a single Au adatom at a close-packed step on the Mo(110) surface was studied in PBEsol, where its E_step − E_terrace (adatom at the lower step edge) equals -0.490 eV.
an isolated Rh adatom at an Mg-alloyed A-type step edge on Rh(111) (Mg in alternate edge sites) was studied in PBEsol (remark: the adatom is metastable, as it's lower once it enters or rearranges the surface; the added element's arrangement is assumed), where its E_step − E_terrace (adatom at the lower step edge) equals -1.194 eV.
Within RPBE, one adsorbed platinum atom at a step with a triangular microfacet (B type) on the (111) surface of copper (remark: the adatom is metastable, as it's lower once it enters or rearranges the surface) is found to have an E_step − E_terrace (adatom at the lower step edge) of -0.843 eV.
Within PBEsol, an isolated Ir adatom at an Zn-alloyed A-type step edge on Ir(111) (Zn in alternate edge sites) (remark: the adatom is metastable, as it's lower once it enters or rearranges the surface; the added element's arrangement is assumed) is found to have an E_step − E_terrace (adatom at the lower step edge) of -1.486 eV.
a single Ru adatom at a B step of stepped Ru(0001) (triangular microfacet, every third step-edge site being In) was studied in PBEsol (remark: the adatom is metastable, as it's lower once it enters or rearranges the surface; functionals disagree on its spin; the added element's arrangement is assumed), where its E_step − E_terrace (adatom at the lower step edge) equals -0.617 eV.
one adsorbed tungsten atom at a step with a triangular microfacet (B type) on the (111) surface of platinum was studied in RPBE (remark: the adatom is metastable, as it's lower once it enters or rearranges the surface), where its E_step − E_terrace (adatom at the lower step edge) equals -1.096 eV.
a single Ta adatom at a close-packed step on the W(110) surface was studied in r2SCAN+rVV10 (remark: the slab's magnetism may be an artefact), where its E_step − E_terrace (adatom at the lower step edge) equals -0.836 eV.
one adsorbed Os atom at an A-type step (square, {100}-like step face) on Os(0001) was studied in PBEsol, where its E_step − E_terrace (adatom at the lower step edge) equals -1.635 eV.
one adsorbed copper atom at a step with a triangular microfacet (B type) on the (111) surface of gold was studied in r2SCAN+rVV10, where its E_step − E_terrace (adatom at the lower step edge) equals -0.659 eV.
one adsorbed Co atom at an A-type step (square, {100}-like step face) on Co(0001) was studied in r2SCAN+rVV10, where its E_step − E_terrace (adatom at the lower step edge) equals -0.585 eV.
a single Ru adatom at a close-packed step on the Ta(110) surface was studied in r2SCAN+rVV10 (remark: the program warned about an electronic state; the slab's magnetism may be an artefact), where its E_step − E_terrace (adatom at the lower step edge) equals -0.788 eV.